Calculations on hexagonal hafnium titanium cobalt antimonide (Hf3Ti3CoSb2) (P-62m) with DFT-PBEsol yield a C33 of 197.0 GPa, a C44 of 78.68 GPa, a ν_VRH of 0.276, a v_L (polycrystal) of 4.795 km s⁻¹, an aggregate shear-wave velocity V_S of 2.667 km s⁻¹ and a Debye temperature from elastic constants of 334.1 K. With DFT-PBEsol, we obtain for tetragonal intermetallic VCr8 (I4/mmm) a C33 of 521.9 GPa, a C44 of 97.26 GPa, a ν_VRH of 0.298, a v_L (polycrystal) of 7.631 km s⁻¹, an aggregate shear-wave velocity V_S of 4.097 km s⁻¹ and a Debye temperature from elastic constants of 606.7 K. With DFT-PBEsol, we obtain for rhombohedral hafnium zirconium vanadium nitride (HfZr3V3N7) (R3m) a C33 of 447.5 GPa, a C44 of 199.9 GPa and a ν_VRH of 0.287. With DFT-PBEsol, we obtain for Rb2MgFeH6 (P-3m1) a C33 of 114.0 GPa, a C44 of 6.43 GPa, a ν_VRH of 0.242, a v_L (polycrystal) of 3.693 km s⁻¹, an aggregate shear-wave velocity V_S of 2.154 km s⁻¹ and a Debye temperature from elastic constants of 290.3 K. With hybrid DFT (HSE06), we obtain for Ti8Al2C3N3 (P-3m1) a C33 of 365.1 GPa, a C44 of 159.0 GPa and a ν_VRH of 0.192. With DFT-PBEsol, we obtain for tetragonal LiNaSeO4 (I-4) a C33 of 34.73 GPa, a C44 of 11.32 GPa, a ν_VRH of 0.361, a v_L (polycrystal) of 4.096 km s⁻¹, an aggregate shear-wave velocity V_S of 1.910 km s⁻¹ and a Debye temperature from elastic constants of 259.7 K. With DFT-PBEsol, we obtain for tetragonal ordered TaW0.2Mo0.8 (P4/mmm) a C33 of 408.0 GPa, a C44 of 74.15 GPa, a ν_VRH of 0.344, a v_L (polycrystal) of 4.950 km s⁻¹, an aggregate shear-wave velocity V_S of 2.413 km s⁻¹ and a Debye temperature from elastic constants of 317.9 K. With hybrid DFT (HSE06), we obtain for tetragonal intermetallic MoIr2Rh4Ga (P4/mmm) a C33 of 494.0 GPa, a C44 of 218.5 GPa, a largest normal-mode wavenumber at the simulation cell's Brillouin-zone center of 268.1 cm⁻¹, a mixing energy relative to MoRh6Ga and MoIr6Ga in the P4/mmm structure of 4.055 meV per atom, a ν_VRH of 0.269 and a v_L (polycrystal) of 5.987 km s⁻¹. Calculations on hexagonal intermetallic CaLa2Ag6 (P6/mmm) with DFT-PBEsol yield a C33 of 47.94 GPa, a C44 of 20.52 GPa, a ν_VRH of 0.363, a v_L (polycrystal) of 3.236 km s⁻¹, an aggregate shear-wave velocity V_S of 1.502 km s⁻¹ and a Debye temperature from elastic constants of 176.7 K. Calculations on tetragonal intermetallic TiTa4Mn5 (P4/mmm) with DFT (r2SCAN) yield a C33 of 468.0 GPa, a C44 of 84.06 GPa, a ν_VRH of 0.293, a v_L (polycrystal) of 5.594 km s⁻¹, an aggregate shear-wave velocity V_S of 3.024 km s⁻¹ and a Debye temperature from elastic constants of 417.9 K. Calculations on CaYPS (R3m) with DFT-PBEsol yield a C33 of 120.2 GPa, a C44 of 56.14 GPa, a ν_VRH of 0.218, a v_L (polycrystal) of 6.205 km s⁻¹, an aggregate shear-wave velocity V_S of 3.724 km s⁻¹ and a Debye temperature from elastic constants of 434.6 K. With DFT-PBEsol, we obtain for hexagonal calcium ruthenium trioxide (CaRuO3) (P6_322) a C33 of 380.7 GPa, a C44 of 55.07 GPa, a ν_VRH of 0.298, a v_L (polycrystal) of 6.300 km s⁻¹, an aggregate shear-wave velocity V_S of 3.377 km s⁻¹ and a Debye temperature from elastic constants of 476.4 K. As measured, CaRuO3 (Pnma) has a Debye temperature of 370 K (calorimetric, from low-temperature T^3 term, 3 to 10 K). Calculations on trigonal Ti8C3P2N3 (P-3m1) with SOGGA yield a C33 of 444.0 GPa, a C44 of 208.4 GPa and a ν_VRH of 0.226. With hybrid DFT (HSE06), we obtain for hexagonal scandium bismuth sulfide (Sc5Bi3S) (P6_3/mcm) a C33 of 129.5 GPa, a C44 of 39.13 GPa and a ν_VRH of 0.262. With DFT-PBEsol, we obtain for tetragonal magnesium yttrium palladium arsenide (MgYPd5As2) (P4/mmm) a C33 of 178.9 GPa, a C44 of 28.86 GPa, a largest normal-mode wavenumber at the simulation cell's Brillouin-zone center of 280.9 cm⁻¹, a ν_VRH of 0.390, a v_L (polycrystal) of 4.464 km s⁻¹ and an aggregate shear-wave velocity V_S of 1.895 km s⁻¹. With DFT-PBEsol, we obtain for hexagonal intermetallic RuSn5Pb3 (P-62m) a C33 of 74.95 GPa, a C44 of 22.04 GPa, a largest normal-mode wavenumber at the simulation cell's Brillouin-zone center of 179.1 cm⁻¹, a ν_VRH of 0.401, a v_L (polycrystal) of 2.783 km s⁻¹ and an aggregate shear-wave velocity V_S of 1.133 km s⁻¹. With DFT-PBEsol, we obtain for trigonal zirconium sulfide (Zr2S) (P-3m1) a C33 of 227.7 GPa, a C44 of 60.00 GPa, a ν_VRH of 0.335, a v_L (polycrystal) of 5.624 km s⁻¹, an aggregate shear-wave velocity V_S of 2.799 km s⁻¹ and a Debye temperature from elastic constants of 346.3 K. Calculations on V5Ga3 (I-4m2) with DFT-PBEsol yield a C33 of 248.4 GPa, a C44 of 79.78 GPa and a ν_VRH of 0.350. With DFT-PBEsol, we obtain for tetragonal intermetallic Hf2ZrCo3 (P4/mmm) (remark: doubtful) a C33 of 215.5 GPa and a largest local spin magnetic moment μ_spin of 0.611 Bohr magnetons. Calculations on tetragonal intermetallic Hf5MoFe4 (P4/mmm) with DFT-PBEsol yield a C33 of 330.0 GPa, a C44 of 68.05 GPa, a ν_VRH of 0.310, a v_L (polycrystal) of 4.725 km s⁻¹, an aggregate shear-wave velocity V_S of 2.478 km s⁻¹ and a Debye temperature from elastic constants of 331.2 K. Calculations on Pt2NiCu3 (I41/amd) with DFT-PBEsol yield a C33 of 275.9 GPa, a C44 of 93.40 GPa, a ν_VRH of 0.362, a v_L (polycrystal) of 4.648 km s⁻¹, an aggregate shear-wave velocity V_S of 2.159 km s⁻¹ and a Debye temperature from elastic constants of 311.9 K. Calculations on hexagonal zirconium ruthenium telluride (Zr6RuTe2) (P-62m) with DFT-PBEsol yield a C33 of 184.3 GPa, a C44 of 72.27 GPa, a ν_VRH of 0.293, a v_L (polycrystal) of 5.098 km s⁻¹, an aggregate shear-wave velocity V_S of 2.758 km s⁻¹ and a Debye temperature from elastic constants of 332.3 K. With DFT-PBEsol, we obtain for tetragonal intermetallic TaMo2 (P4/mmm) a C33 of 445.9 GPa, a C44 of 90.56 GPa, a ν_VRH of 0.317, a v_L (polycrystal) of 5.583 km s⁻¹, an aggregate shear-wave velocity V_S of 2.891 km s⁻¹ and a Debye temperature from elastic constants of 382.5 K. Calculations on tetragonal tungsten silicide (W3Si4) (I4/mmm) with DFT-PBEsol yield a C33 of 501.1 GPa, a C44 of 223.1 GPa, a ν_VRH of 0.193, a v_L (polycrystal) of 6.576 km s⁻¹, an aggregate shear-wave velocity V_S of 4.055 km s⁻¹ and a Debye temperature from elastic constants of 557.0 K.